Task: estimate the r²SCAN on HSE06 geometries result for vanadium in an interstitial position in silicon (charge +2, spin 3/2, about Td symmetry, nucleus: Si with 4 Si at 2.35 to 2.36 Å, 4.53 Å from the atom with the most spin, mean of 12 alike).
Answer: net unpaired spin inside the atomic Voronoi polyhedron -0.002 electrons

Q: What does PBEsol on HSE06 geometries give for a P dopant on a Si site complexed with a vacant Si site in 4H-silicon carbide (4H polytype, charge -2, spin 1/2, on the hexagonal site of Si and the quasi-cubic site of Si, about C1 symmetry, nucleus: Si with 4 C at 1.83 to 1.91 Å, 1.83 Å from the atom with the most spin, the higher in isotropic coupling's size of 2 such)?
A: The net unpaired spin inside the atomic Voronoi polyhedron is 0.016 electrons.